Ba2InO3Br [P4/nmm]
functional: r2SCAN+D3(BJ)
volume: 19.9 Å3/atom